AgRuF5 [C2/c]
functional: DFT-r2SCAN
elastic stiffness C46: 1.5 GPa